Crystal  Case  Method  Remark  Result
clean MgO(100) surface  surface Mg atom (bonded to 5 O; 2.2 Å below the adsorbate-free surface's top heavy atom) beside intact adsorbed Mo(CO)6, θ = 0.71 nm⁻²  r2SCAN ΔSCF on r2SCAN+rVV10 geometries  its lab check passed, but had no case like this; a bond of the surface opens  core-level Mg 2p3/2 binding-energy shift (relative to the substrate's own line) 0.46 eV; initial-state part of the Mg 2p3/2 shift (relative to the substrate's own line) 0.51 eV; final-state (screening) part of the Mg 2p3/2 shift (relative to the substrate's own line) -0.05 eV
α-cristobalite SiO2(101) with 4.9 single silanols per nm²  Mg atom (bonded to 4 N, and to O of the surface) of intact adsorbed bis(N,N'-diisopropylacetamidinato)magnesium, coverage 0.61 per nm²  r2SCAN ΔSCF on r2SCAN+rVV10 geometries  not checked against measurements; at best metastable, as a reacted form is lower  core-level Mg 2p3/2 binding-energy shift (relative to Mg bonded to 4 N in gaseous Mg(iPr-amd)2) 0.90 eV; initial-state part of the Mg 2p3/2 shift (relative to Mg bonded to 4 N in gaseous Mg(iPr-amd)2) 1.37 eV; final-state (screening) part of the Mg 2p3/2 shift (relative to Mg bonded to 4 N in gaseous Mg(iPr-amd)2) -0.47 eV